r2SCAN gives RhTi$_{2}$Se$_{4}$ in C2/m, #12 an imaginary part of the interband dielectric function at 0.5 eV of 52, an imaginary part of the interband dielectric function at 0.75 eV of 42, an imaginary part of the interband dielectric function at 1 eV of 26, an imaginary part of the interband dielectric function at 1.25 eV of 20, an imaginary part of the interband dielectric function at 1.5 eV of 15 and an imaginary part of the interband dielectric function at 2 eV of 12. r2SCAN gives Ag$_{2}$Zn$_{4}$Ga$_{5}$ in C2/m, #12 a Drude plasma energy ħΩ_p of 5.92 eV, an rms band velocity at the Fermi level of 9.08 ×10⁵ m/s, a ρ$_{0λ}$ product of 13.8 ×10⁻¹⁶ Ω m², a smallest intraband plasma frequency of 4.51 eV, a largest intraband plasma frequency of 7.06 eV and a resistivity scaling figure of merit ρλ for the best axis of 10.4 ×10⁻¹⁶ Ω m². r2SCAN+rVV10 gives Na3Ca3AlSb4 in P63mc a Bader volume averaged over Na sites of 11.1 Å3, a Bader volume averaged over Ca sites of 16.0 Å3, a Bader volume averaged over Al sites of 9.4 Å3 and a Bader volume averaged over Sb sites of 58.3 Å3. r2SCAN predicts that Sc$_{5}$IrPt$_{2}$ in Pbam, #55 has a partial DOS of Sc 3d states at E$_{F}$ per eV and Sc atom of 0.66, a partial DOS of Ir 5d states at E$_{F}$ per eV and Ir atom of 0.14 and a partial DOS of Pt 5d states at E$_{F}$ per eV and Pt atom of 0.16. r2SCAN+rVV10 predicts that PbGa2UCl8 in P2/m, no. 10 has a Pb 6s PDOS per atom integrated over occupied states of 2.0, an occupied Pb 6s band center relative to the valence band maximum of -7.23 eV, a Pb 6p PDOS per atom integrated over occupied states of 1.2, a Ga 4s PDOS per atom integrated over occupied states of 1.9, an occupied Ga 4s band center relative to the valence band maximum of -2.92 eV and a Ga 4p PDOS per atom integrated over occupied states of 0.8. r2SCAN+rVV10 predicts that Sr$_{3}$Er$_{2}$UAs$_{6}$ in C2/m, #12 (remark: 4f levels left out) has a computed energy gap of 0.72 eV. r2SCAN+rVV10 predicts that Ag$_{2}$SbTe$_{2}$ in P-1, #2 has a computed energy gap of 0.00 eV. r2SCAN+U predicts that La$_{4}$Co$_{3}$CrO$_{12}$ in P-1, #2 has a convex hull distance ΔE$_{hull}$ of 0.0 meV/atom and a density ρ of 7.16 g/cm³.